| formula | symmetry | system | functional | remark | result | observed |
|---|---|---|---|---|---|---|
| Zr2CN | P4/mmm | - | DFT-PBE | - | atomic volume 13 Å^3/atom | - |
| MgZn5O6 | P31m | F_O (site 2 of 3), 1 of 18 replaced | PBE+D3(BJ) | - | substitution energy E_sub 0.2 eV | - |
| Ni(001) surface | Fm-3m | 3.5 Å slab | EAM (force field) | - | γ_surf 1.6 J/m² | Ni (Fm-3m): mean surface energy = 1.94 J/m² (at melting point, in vacuum, zero creep) |
| Ta3N5 | Cmcm | (001) surface, 20.7 Å film | PW91 | - | electron affinity 3.5 eV | - |
| Fe3CoPdNi | Amm2 | - | DFT (LDA) | - | D(E) averaged from about 0.4 eV below to about 0.4 eV above EF 0.989 states/eV per atom; spin polarisation near the Fermi level -50.42 %; largest local magnetic moment (spin contribution) 2.767 μ_B | - |
| Hf4Co7Ge6 | Im-3m | neutral Va_Co (4-fold site), supercell size: 34 atoms, reference: pure elements | PET-OMat-S (machine-learned potential) | - | E_form 1.4 eV | - |
| Sc2GaN3(001) surface | I4/mmm | 19.7 Å slab | DFT-r2SCAN | - | electron affinity 2.9 eV | - |
| ordered Ga0.8Al0.2P0.8Sb0.2 | Cm | - | SevenNet-l3i5 (machine-learned potential) | - | bulk modulus B0 67 GPa | - |
| CsTiI2Cl | P4/mmm | - | DFT-PBEsol | - | atomic volume 33 Å^3/atom | - |
| ordered InSe0.5S0.5 | R3m | two-dimensional crystal, 1-layer slab | r2SCAN+D3(BJ) | doubtful | electron affinity 4.4 eV | - |
| Ti2MnCo(110) surface | P4/mmm | 6.3 Å slab | DFT-PBE | - | γ_surf 2.4 J/m² | - |
| rock-salt PbS(110) surface | - | 18.8 Å slab | DFT-HSE06 | - | electron affinity 3.9 eV | PbS (Fm-3m): electron affinity = 4.6 eV (300 K) |
| HfZrN2 | P-1 | neutral N vacancy (next to 2 Hf and 4 Zr), 32-atom cell | DFT-PBE | - | average outward relaxation of the first-neighbor shell around the defect 0.045 Å; max. displacement of host atoms 0.075 Å | - |
| Sr2SeS | P4/mmm | (110) surface, 15.5 Å film | PBE+D3(BJ) | doubtful: it includes the strain energy of another functional's geometry | γ_surf 0.5 J/m² | - |
| ordered Sn0.25Si0.25Ge0.5SSe | Pm | neutral Va_S (next to 1 Ge and 2 Si), supercell of 24 atoms | r2SCAN+D3(BJ) | - | average outward relaxation of the first-neighbor shell around the defect 0.117 Å; max. displacement of host atoms 0.473 Å | - |
| AgCu2Al3O6 | C2/m | - | DFT-PBEsol | - | CBM effective mass 0.62 mₑ | - |